Simulation summary

Ta$_6$Ba$_{11}$S$_{26}$ (P1, no. 1) / r2SCAN+rVV10 shifted to the HSE06 gap / calculated E$_{onset}$ − E$_g$ 0.28 eV / direct optical absorption onset E$_{onset}$ at 10 μm⁻¹ 2.38 eV / coefficient of direct absorption for 589 nm light 5.0 per μm / ideal solar cell efficiency η (thickness L = 0.5 μm, direct absorption) 24.0 %
CsGeAt$_3$ (R3m, no. 160) / r2SCAN+rVV10 shifted to the HSE06 gap / calculated E$_{onset}$ − E$_g$ 0.02 eV / direct optical absorption onset E$_{onset}$ at 10 μm⁻¹ 1.66 eV / coefficient of direct absorption for 589 nm light 26 per μm / ideal solar cell efficiency η (thickness L = 0.5 μm, direct absorption) 25.8 %
Y$_2$CeLi$_3$Te$_6$ (C2/m, no. 12) / r2SCAN+rVV10 shifted to the HSE06 gap / calculated E$_{onset}$ − E$_g$ 1.75 eV / direct optical absorption onset E$_{onset}$ at 10 μm⁻¹ 3.90 eV / coefficient of direct absorption for 589 nm light 0.00 per μm / ideal solar cell efficiency η (thickness L = 0.5 μm, direct absorption) 3.7 %
ZnBa$_2$As$_2$ (Ibam, no. 72) / r2SCAN+rVV10 shifted to the HSE06 gap / calculated E$_{onset}$ − E$_g$ 0.23 eV / direct optical absorption onset E$_{onset}$ at 10 μm⁻¹ 2.18 eV / coefficient of direct absorption for 589 nm light 8.1 per μm / ideal solar cell efficiency η (thickness L = 0.5 μm, direct absorption) 26.4 %
EuCaCs$_2$Sb$_2$ (P$\bar{4}$m2, no. 115) / r2SCAN+rVV10 shifted to the HSE06 gap / calculated E$_{onset}$ − E$_g$ 0.09 eV / direct optical absorption onset E$_{onset}$ at 10 μm⁻¹ 2.44 eV / coefficient of direct absorption for 589 nm light 1.2 per μm / ideal solar cell efficiency η (thickness L = 0.5 μm, direct absorption) 20.0 %
CuAsTeSe (R3m) / r2SCAN shifted to the HSE06 gap+SOC / calculated E$_{onset}$ − E$_g$ 0.28 eV / direct optical absorption onset E$_{onset}$ at 10 μm⁻¹ 0.94 eV / coefficient of direct absorption for 589 nm light 50 per μm / ideal solar cell efficiency η (thickness L = 0.5 μm, direct absorption) 11.7 %
GeTa$_3$P$_6$O$_{24}$ (R3, no. 146) / r2SCAN shifted to the HSE06 gap / calculated E$_{onset}$ − E$_g$ 0.01 eV / direct optical absorption onset E$_{onset}$ at 10 μm⁻¹ 0.74 eV / coefficient of direct absorption for 589 nm light 0.00 per μm
orthorhombic cesium lead bromide (Pnma, no. 62) / r2SCAN+rVV10 shifted to the HSE06 gap / calculated E$_{onset}$ − E$_g$ 0.09 eV / direct optical absorption onset E$_{onset}$ at 10 μm⁻¹ 3.40 eV / coefficient of direct absorption for 589 nm light 0.00 per μm / ideal solar cell efficiency η (thickness L = 0.5 μm, direct absorption) 8.2 %